Simulation summary

When a neutral vacant O site in ilmenite-type TiZnO3 (O-rich growth conditions) is calculated with HSE06, the formation energy is 5.2 eV.
When a neutral vacant O site in Ru6Ca4O19 in I23 (O-rich growth conditions) is calculated with r2SCAN, the formation energy is 1.5 eV.
We ran r2SCAN on a neutral vacant Zn site in ordered Mg0.8Zn0.2Se in R3m (Zn-rich growth conditions) and found that its formation energy is 4.0 eV.
We ran r2SCAN on a neutral vacant Cu site in Zn2CuCa2P3 in P6_3/mmc (Cu-rich growth conditions) and found that its formation energy is 0.3 eV.
When a neutral vacant S site in wurtzite-stannite CdLi2GeS4 (S-rich growth conditions) is calculated with HSE06, the formation energy is 2.2 eV.
We ran r2SCAN on a neutral vacant O site in HfRhSr2O6 in C2/m (O-rich growth conditions) and found that its formation energy is 3.4 eV.
We ran r2SCAN on a neutral Ni vacancy in Co2Ni13 in P-1 (Ni-rich) and found that its formation energy is 1.5 eV.
When a neutral vacant N site in TaY4N5 in I4 (N-rich growth conditions) is calculated with r2SCAN, the formation energy is 3.6 eV.
We ran r²SCAN+rVV10 on a neutral vacant Te site in GaInTe3 in Cc (Te-rich growth conditions) and found that its formation energy is 1.2 eV.
When a neutral N vacancy in AuTi5N4 in R-3m (N-rich) is calculated with r2SCAN, the formation energy is 3.0 eV.
We ran r2SCAN on a neutral vacant S site in Zr3Ba2S8 in C2/m (S-rich growth conditions) and found that its formation energy is 3.5 eV.
We ran r²SCAN+U on a neutral vacant Mn site in VMnBiO5 in P-1 (Mn-rich growth conditions) and found that its formation energy is 4.5 eV.